DFT results

When an interstitial Ir atom in monoclinic HfO2 [P21/c] (net spin 0 μB at charge +1 and 1 μB at charge 0) is calculated with HISS (remark: one charge is never the lowest (negative U); the host also self-traps holes; such values missed their lab check), the FWHM at 0 K of the luminescence from hole capture by a centre of charge 0 is 0.54 eV. When the S-H pair (S_Si–H_i) in diamond cubic Si [Fd-3m] (net spin 0 μB at charge +1 and 1 μB at charge 0) is calculated with HSE06 hybrid DFT (remark: depends on the cell's size; such values missed their lab check), the FWHM at 0 K of the luminescence from hole capture by a centre of charge 0 is 0.07 eV. We ran HSE06 hybrid DFT on an interstitial Ta atom in 4H-SiC (net spin 0 μB at charge +1 and 1 μB at charge 0) (remark: a lower electronic state was found; such values missed their lab check) and found that its emission FWHM at 0 K for electron capture in charge state +1 is 0.26 eV and its FWHM at 0 K of the luminescence from hole capture by a centre of charge 0 is 0.30 eV. When Pt replacing Ga in hexagonal GaN (net spin 1 μB at charge +2 and 2 μB at charge +1) is calculated with r2SCAN meta-GGA (remark: such values missed their lab check), the emission FWHM at 0 K for electron capture in charge state +2 is 0.33 eV.